Calculated properties

SevenNet-0 (machine-learned potential) predicts that Rb2Au6SnSi (R3m) (remark: doubtful: the cell is unstable against strain in DFT) has an elastic constant C44 of 4.05 GPa, a Poisson's ratio (Hill average) of 0.409, a longitudinal speed of sound in a polycrystal of 2.409 km/s, a transverse speed of sound in a polycrystal of 0.945 km/s and an elastic Debye temperature of 106.9 K. DFT-PBEsol predicts that cubic HfPdCuGa (F-43m) has an elastic constant C44 of 50.89 GPa and a Poisson's ratio (Hill average) of 0.431.